When an unsupported 1.24-nm-thick nanosheet with (111) faces, made of copper (Cu) in Fm-3m (6 atomic layers thick, top surface covered by an ordered fluorine overlayer at 9 atoms nm⁻²) is calculated with PBEsol on rescaled r²SCAN geometries (remark: this method missed its lab check on elements' work functions), the mean work function φ (upper and lower surfaces) is 5.69 eV.

We ran r²SCAN+rVV10 on initially bare Mo(110), after adsorbing 4.8 Cl per nm² (0.84 nm² cell) (remark: this method missed its lab check on level shifts) and found that its Φ is 4.54 eV and its work function change relative to the unmodified surface is -0.12 eV.

When a lead film strained to the in-plane lattice constant of monolayer WS<sub>2</sub> (2 ML coverage) is calculated with r²SCAN+rVV10, the Φ is 3.51 eV, the d<sub>min</sub>(first layer–S_sub) is 3.60 Å, the QTAIM (Bader) charge per atom of the first layer is 0.07 e and the abs(μ<sub>spin</sub>) per atom (Hirshfeld, top layer) is 0.00 μ_B.

We ran RPBE on rescaled r²SCAN geometries on an unsupported 1.23-nm-thick nanosheet with (111) faces, made of cobalt disilicide (CoSi<sub>2</sub>) in Fm-3m (12-atomic-layer slab, Si-terminated on both sides, unrelaxed spacing of 0.77 Å to the subsurface Co layer) (remark: this method missed its lab check on elements' work functions) and found that its work function Φ is 4.93 eV.

We ran rev-vdW-DF2 on the CO adlayer on the Sc/Si-terminated ScSi(010) surface (c < a < b) (periodic surface cell of 1.16 square nanometres) (remark: the surface itself rearranges; the program warned about an electronic state) and found that its Φ(θ = 13.8 nm⁻²) is 4.60 eV and its Bader net charge per adsorbed species (mean) at 13.8/nm² is -1.09 e.

When the coherent Ni/TiC(100) film-substrate system, with Ni strained to the bare substrate (2 ML coverage) is calculated with r²SCAN+rVV10, the Φ is 4.68 eV, the d<sub>min</sub>(first layer–C_sub) is 1.89 Å, the QTAIM (Bader) charge per atom of the first layer is -0.04 e, the abs(μ<sub>spin</sub>) per atom (Hirshfeld, top layer) is 1.12 μ_B and the d-band centre of the outermost atomic layer, referenced to the Fermi energy is -1.91 eV.

We ran rev-vdW-DF2 on Zn-covered Ni(111) surface (atomic Zn adlayer) (periodic surface cell of 0.85 square nanometres) (remark: lies above a mixture of thinner and denser layers in rev-vdW-DF2) and found that its Φ(θ = 4.7 nm⁻²) is 4.66 eV, its Bader net charge per adsorbed species (mean) at 4.7/nm² is 0.15 e, its Φ(θ = 7.1 nm⁻²) is 4.57 eV, its Bader net charge per adsorbed species (mean) at 7.1/nm² is 0.14 e, its Φ(θ = 9.4 nm⁻²) is 4.40 eV and its Bader net charge per adsorbed species (mean) at 9.4/nm² is 0.13 e.

We ran rev-vdW-DF2 on HCOO on Ru(0001) (periodic surface cell of 1.02 square nanometres) and found that its Φ(θ = 6.9 nm⁻²) is 3.77 eV, its Bader net charge per adsorbed species (mean) at 6.9/nm² is -0.54 e, its Φ(θ = 7.9 nm⁻²) is 3.67 eV, its Bader net charge per adsorbed species (mean) at 7.9/nm² is -0.53 e, its Φ(θ = 8.8 nm⁻²) is 5.14 eV and its Bader net charge per adsorbed species (mean) at 8.8/nm² is -0.51 e.

When an unsupported 0.32-nm-thick nanosheet with (001) faces, made of rhodium silicide (RhSi) in Pnma (4-atomic-layer slab, Si-terminated on both sides, unrelaxed spacing of 0.93 Å to the subsurface Rh layer) is calculated with DFT-r2SCAN (remark: this method missed its lab check on elements' work functions; the relaxation wasn't fully converged; magnetic here, unlike the bulk, perhaps spuriously), the work function Φ is 4.78 eV.

We ran rev-vdW-DF2 on an adlayer of OH on Si-terminated NbSi2(10-12) (1.53 nm² cell) (remark: the surface itself rearranges) and found that its Φ(θ = 7.8 nm⁻²) is 3.82 eV, its Bader net charge per adsorbed species (mean) at 7.8/nm² is -0.80 e, its Φ(θ = 9.8 nm⁻²) is 3.65 eV, its Bader net charge per adsorbed species (mean) at 9.8/nm² is -0.81 e, its Φ(θ = 11.7 nm⁻²) is 3.66 eV and its Bader net charge per adsorbed species (mean) at 11.7/nm² is -0.81 e.

When pseudomorphic rhenium on a bare WC (0001) surface terminated by tungsten (1-ML overlayer) is calculated with r²SCAN+rVV10, the Φ is 4.81 eV, the d<sub>min</sub>(first layer–W_sub) is 2.59 Å, the QTAIM (Bader) charge per atom of the first layer is -0.32 e, the abs(μ<sub>spin</sub>) per atom (Hirshfeld, top layer) is 0.00 μ_B and the d-band centre of the outermost atomic layer, referenced to the Fermi energy is -0.39 eV.

When an adlayer of Cp on Co/Si-terminated CoSi(100) (1.56 nm² cell) is calculated with rev-vdW-DF2, the Φ(θ = 2.6 nm⁻²) is 4.29 eV, the Bader net charge per adsorbed species (mean) at 2.6/nm² is -0.63 e, the Φ(θ = 3.8 nm⁻²) is 4.37 eV, the Bader net charge per adsorbed species (mean) at 3.8/nm² is -0.55 e, the Φ(θ = 4.5 nm⁻²) is 4.34 eV and the Bader net charge per adsorbed species (mean) at 4.5/nm² is -0.55 e.

When an adlayer of AlF on Al/Rh-terminated RhAl(110) (1.01 nm² cell) is calculated with rev-vdW-DF2 (remark: the surface itself rearranges; at best metastable in rev-vdW-DF2), the Φ(θ = 13.8 nm⁻²) is 4.82 eV.

We ran RPBE on rescaled r²SCAN geometries on an unsupported 0.69-nm-thick nanosheet with (111) faces, made of aluminum (Al) in Fm-3m (3 atomic layers thick, top surface covered by an ordered hydrogen overlayer at 7.3 atoms nm⁻²) (remark: this method missed its lab check on elements' work functions) and found that its mean work function φ (upper and lower surfaces) is 3.75 eV.

We ran r²SCAN+rVV10 on single Pt atom on freestanding graphene containing a V6 pore (one missing hexagon) (adsorbed state, 66-atom supercell of the sheet) and found that its work function Φ from the vacuum level on the atom's side is 4.99 eV.

We ran rev-vdW-DF2 on Al/Ir-terminated IrAl(110) with an adlayer of O atoms (periodic surface cell of 1.02 square nanometres) and found that its Φ(θ = 7.8 nm⁻²) is 5.97 eV and its Bader net charge per adsorbed species (mean) at 7.8/nm² is -1.41 e.